LAK on r²SCAN geometries run on a-InGaZnO4 at a low density of 5.53 g/cm³, In atom (bonded to 5 O at 2.05 to 2.30 Å), no defects, quench #6 (remark: such values missed their lab check, which had only other elements; a learned potential made the glass) finished: quadrupole coupling constant C_Q of ¹¹⁵In = 191 MHz
DFT (r2SCAN) run on amorphous In-Zn oxide (In:Zn = 1:1), In atom (bonded to 4 O; to 5 O without the defect; 2.71 Å from the defect) at an O vacancy (charge +2; the missing O was bonded to 4 In; nearest metals In at 1.8 Å, In at 2.3 Å, In at 2.7 Å, In at 2.7 Å and In at 3.4 Å) (remark: such values missed their lab check, which had only other elements; a learned potential made the glass; the structure isn't a minimum in HSE06; includes a lasting rearrangement of the glass) finished: quadrupole coupling constant C_Q of ¹¹⁵In = -154 MHz, quadrupole asymmetry parameter η = 0.60
HSE06 on r²SCAN geometries run on amorphous In-Ga-O with In:Ga = 3:1, In atom (bonded to 6 O; 3.42 Å from the defect) at an O vacancy holding one H (charge +1; as H on metal; the missing O was bonded to 4 In; nearest metals In at 2.0 Å, In at 2.4 Å, In at 2.5 Å, In at 2.6 Å and In at 3.2 Å) (remark: such values missed their lab check, which had only other elements; a learned potential made the glass) finished: quadrupole coupling constant C_Q of ¹¹⁵In = 209 MHz
HSE06 on r²SCAN geometries run on non-crystalline In2O3, In atom (bonded to 6 O; 3.99 Å from the defect) at interstitial H (charge -1; as a hydroxyl; nearest metals In at 2.6 Å, In at 2.7 Å, In at 2.8 Å, In at 2.9 Å and In at 3.0 Å) (remark: such values missed their lab check, which had only other elements; a learned potential made the glass; metals trap two of the electrons, and in HSE06 such forms are almost never as stable as charge +1; includes a lasting rearrangement of the glass) finished: quadrupole coupling constant C_Q of ¹¹⁵In = -202 MHz